DFT results

a Si vacancy near the interface of SiO2 on relaxed Si0.5Ge0.5(001), 3.3 Å into the Si0.5Ge0.5 from interface 2, at a site bonded to 2 Ge + 2 Si by HSE06 (remark: one site in one model; a nearby site is lower; a lower state of another sort isn't counted; includes a wider rearrangement of the stack; this method missed its lab check; includes rebonding) -> vertical CTL from q = -1 to q = 0 with respect to the Si0.5Ge0.5 VBM 0.11 eV, relaxation energy after the vertical transition from charge -1 to 0 0.27 eV, ΔQ = (Σ m_i ΔR_i²)^½ between charge states 0 and -1 22.4 amu^½ Å